crystal & system & functional & remark & result \\
\hline
reaction Al(C2H5)I2* → AlI2* + C2H5* on Al/Cu-terminated θ-CuAl2(101) & - & harmonic transition-state theory on rev-vdW-DF2 & this method missed its lab check on barriers & log10 of the rate constant of the forward reaction in s⁻¹ at 200 °C 5.2; log10 of the rate constant of the forward reaction in s⁻¹ at 300 °C 6.3; log10 of the rate constant of the forward reaction in s⁻¹ at 400 °C 7.1; log10(k_rev/s⁻¹) at 300 °C, per site at unit coverages 9.1; common logarithm of the reaction probability per molecule striking the surface from the gas at 300 °C 0.0 \\
the reaction SiH(CH3)3* → SiH(CH3)2* + CH3* on Ir(111) precovered with 7.8 Si per nm² & 1.03 nm² cell & harmonic transition-state theory on RPBE//rev-vdW-DF2 & may be too fast, as any rise to the separated fragments isn't counted; the reactant is unbound in this method, so this means little & log10 of the rate constant of the forward reaction in s⁻¹ at 200 °C -2.9; log10 of the rate constant of the forward reaction in s⁻¹ at 300 °C -0.3; log10 of the rate constant of the forward reaction in s⁻¹ at 400 °C 1.5 \\
reaction Rh(EtCp)(CO)2* → Rh(CO)2* + (EtCp)* on Rh(111) precovered with 7.6 CO per nm² & surface cell area 1.57 nm² & harmonic transition-state theory on r2SCAN+rVV10//rev-vdW-DF2 & the same calculation in rev-vdW-DF2 missed its lab check on clean surfaces' barriers; the energy of spin polarization is rev-vdW-DF2's; only an estimate, as no saddle converged; the slab's lower magnetic state isn't used; may be too fast, as any rise to the separated fragments isn't counted & log10 of the rate constant of the forward reaction in s⁻¹ at 200 °C -18.8; log10 of the rate constant of the forward reaction in s⁻¹ at 300 °C -12.9; log10 of the rate constant of the forward reaction in s⁻¹ at 400 °C -8.7 \\
the reaction Co(EtCp)2* → Co(cyclo[C(CHCH3)CHCHCHCH])(EtCp)* + H* on Si-terminated CoSi2(111) precovered with 2.7 N(CH3)2 per nm² & 1.49 nm² cell & harmonic transition-state theory on optB88-vdW//rev-vdW-DF2 & the same calculation in rev-vdW-DF2 missed its lab check on clean surfaces' barriers; may be too fast, as any rise to the separated fragments isn't counted & log10 of the rate constant of the forward reaction in s⁻¹ at 200 °C 0.8; log10 of the rate constant of the forward reaction in s⁻¹ at 300 °C 3.0; log10 of the rate constant of the forward reaction in s⁻¹ at 400 °C 4.5; log10 of the reactive sticking coefficient at 300 °C, neglecting site blocking by the layer -2.2 \\
formation of CHOH* and O* from HCOOH* on the Ru(0001) slab with Cp preadsorbed at a surface density of 1.3 nm⁻² & surface cell area 1.59 nm² & harmonic transition-state theory on rev-vdW-DF2 & this method missed its lab check on clean surfaces' barriers & log10 of the rate constant of the forward reaction in s⁻¹ at 200 °C 4.0; log10 of the rate constant of the forward reaction in s⁻¹ at 300 °C 5.4; log10 of the rate constant of the forward reaction in s⁻¹ at 400 °C 6.5 \\
Mo((CH3)3CN)2(N(CH3)2)2* → Mo((CH3)3CN)2(N(CH3)2)* + N(CH3)2* on Mo(110) at an Zn precoverage of 14.3 nm⁻² & surface cell area 1.75 nm² & harmonic transition-state theory on optB88-vdW//rev-vdW-DF2 & the same calculation in rev-vdW-DF2 missed its lab check on clean surfaces' barriers; DFT didn't follow the whole path; may be too fast, as any rise to the separated fragments isn't counted & log10 of the rate constant of the forward reaction in s⁻¹ at 200 °C 6.6; log10 of the rate constant of the forward reaction in s⁻¹ at 300 °C 7.9; log10 of the rate constant of the forward reaction in s⁻¹ at 400 °C 8.7; common logarithm of the reaction probability per molecule striking the surface from the gas at 300 °C -2.6 \\
TiSi2(131) surface step CH3CH(CH3)OH(ad) → CH3CH(CH3)O(ad) + H(ad) (Strukturbericht C54, Si/Ti-terminated, cell edges a < b < c) & - & harmonic transition-state theory on r2SCAN+rVV10//rev-vdW-DF2 & the same calculation in rev-vdW-DF2 missed its lab check on barriers & log10 of the rate constant of the forward reaction in s⁻¹ at 200 °C 8.7; log10 of the rate constant of the forward reaction in s⁻¹ at 300 °C 9.4; log10 of the rate constant of the forward reaction in s⁻¹ at 400 °C 9.9; log10(k_rev/s⁻¹) at 300 °C, per site at unit coverages 3.0; common logarithm of the reaction probability per molecule striking the surface from the gas at 300 °C 0.0 \\
reaction PtF6* + H* → PtF5* + HF* on Si-terminated PtSi(011) (axes b < a < c) precovered with 2.5 H per nm² & surface cell area 1.58 nm² & harmonic transition-state theory on r2SCAN+rVV10//rev-vdW-DF2 & the same calculation in rev-vdW-DF2 missed its lab check on clean surfaces' barriers; it may split as it lands; a lower path, on which other bonds change too, may exist; the path may rise further; only an estimate, as no saddle converged; may be too fast, as any rise to the separated fragments isn't counted; further bonds break past the saddle & lg(kf/s⁻¹) at 200 °C, site-normalised, unit coverages 0.1; lg(kf/s⁻¹) at 300 °C, site-normalised, unit coverages 2.4; lg(kf/s⁻¹) at 400 °C, site-normalised, unit coverages 4.0 \\
elementary step CH3CH2CH2CH2* → CH3CH2CH2CH* + H* on the Si-terminated ZrSi2(021) surface, axes c < a < b & - & harmonic transition-state theory on optB88-vdW//rev-vdW-DF2 & the same calculation in rev-vdW-DF2 missed its lab check on barriers & log10 of the rate constant of the forward reaction in s⁻¹ at 200 °C 3.1; log10 of the rate constant of the forward reaction in s⁻¹ at 300 °C 4.9; log10 of the rate constant of the forward reaction in s⁻¹ at 400 °C 6.2; log10(k_rev/s⁻¹) at 300 °C, per site at unit coverages 6.5 \\
surface reaction WOF4_ad → WOF3_ad + F_ad on Si-terminated WSi2(112) (tetragonal phase) in the presence of 5.6 coadsorbed I per nm² & surface cell area 1.24 nm² & harmonic transition-state theory on r2SCAN+rVV10//rev-vdW-DF2 & the same calculation in rev-vdW-DF2 missed its lab check on clean surfaces' barriers; the surface itself rearranges; the layer has a lower arrangement that the search missed; the layer rearranges into a higher form than its reference, and a lower one may exist; may include a further rebuilding of the surface; may be too fast, as any rise to the separated fragments isn't counted & log10 of the rate constant of the forward reaction in s⁻¹ at 200 °C 1.0; log10 of the rate constant of the forward reaction in s⁻¹ at 300 °C 2.9; log10 of the rate constant of the forward reaction in s⁻¹ at 400 °C 4.3 \\
the reaction CH3C(CH3)NH* → CH3C(CH2)NH* + H* on Hf/N-terminated HfN(100) & - & harmonic transition-state theory on rev-vdW-DF2 & this method missed its lab check on barriers; the barrier may be far too high, as the path may not begin at the reactant's lowest pose & log10 of the rate constant of the forward reaction in s⁻¹ at 200 °C 4.1; log10 of the rate constant of the forward reaction in s⁻¹ at 300 °C 5.8; log10 of the rate constant of the forward reaction in s⁻¹ at 400 °C 7.0; log10(k_rev/s⁻¹) at 300 °C, per site at unit coverages 0.3; common logarithm of the reaction probability per molecule striking the surface from the gas at 300 °C 0.0 \\
decomposition of Al(C2H5)2(Cp)* into Al(C2H5)(Cp)* and C2H5* on Al/Ni-terminated NiAl(110) & - & harmonic transition-state theory on rev-vdW-DF2 & this method missed its lab check on barriers; an adsorbate's ring lies on the surface, and has nearly left its metal & log10 of the rate constant of the forward reaction in s⁻¹ at 200 °C 9.1; log10 of the rate constant of the forward reaction in s⁻¹ at 300 °C 9.8; log10 of the rate constant of the forward reaction in s⁻¹ at 400 °C 10.3 \\
the reaction AlCl* → Al* + Cl* on Al/Cu-terminated η2-CuAl(001) (axes b < c < a) & - & harmonic transition-state theory on optB88-vdW//rev-vdW-DF2 & the same calculation in rev-vdW-DF2 missed its lab check on barriers & log10 of the rate constant of the forward reaction in s⁻¹ at 200 °C 9.5; log10 of the rate constant of the forward reaction in s⁻¹ at 300 °C 10.0; log10 of the rate constant of the forward reaction in s⁻¹ at 400 °C 10.4; log10(k_rev/s⁻¹) at 300 °C, per site at unit coverages 8.4; common logarithm of the reaction probability per molecule striking the surface from the gas at 300 °C 0.0 \\
HfSi(210) surface reaction CH2CCHC* → CHCCHC* + H* (Si-terminated slab, cell edges b < c < a) & - & harmonic transition-state theory on rev-vdW-DF2 & this method missed its lab check on barriers & log10 of the rate constant of the forward reaction in s⁻¹ at 200 °C 0.1; log10 of the rate constant of the forward reaction in s⁻¹ at 300 °C 2.4; log10 of the rate constant of the forward reaction in s⁻¹ at 400 °C 4.0; log10(k_rev/s⁻¹) at 300 °C, per site at unit coverages 6.9 \\
the reaction CoH(PF3)4* → Co(PF3)4* + H* on Co/Si-terminated CoSi(100) precovered with 12.8 Si per nm² & 1.56 nm² cell & harmonic transition-state theory on optB88-vdW//rev-vdW-DF2 & the same calculation in rev-vdW-DF2 missed its lab check on clean surfaces' barriers; no saddle was found on the path & log10 of the rate constant of the forward reaction in s⁻¹ at 200 °C 10.2; log10 of the rate constant of the forward reaction in s⁻¹ at 300 °C 10.8; log10 of the rate constant of the forward reaction in s⁻¹ at 400 °C 11.2; log10(k_rev/s⁻¹) at 300 °C, per site at unit coverages 2.9; common logarithm of the reaction probability per molecule striking the surface from the gas at 300 °C 0.0 \\
NiSi(010) surface step SiClI2(ad) → SiI2(ad) + Cl(ad) (Ni/Si-terminated, cell edges b < a < c) & - & harmonic transition-state theory on r2SCAN+rVV10//rev-vdW-DF2 & the same calculation in rev-vdW-DF2 missed its lab check on barriers & log10 of the rate constant of the forward reaction in s⁻¹ at 200 °C 7.5; log10 of the rate constant of the forward reaction in s⁻¹ at 300 °C 8.4; log10 of the rate constant of the forward reaction in s⁻¹ at 400 °C 9.1; log10(k_rev/s⁻¹) at 300 °C, per site at unit coverages -0.2 \\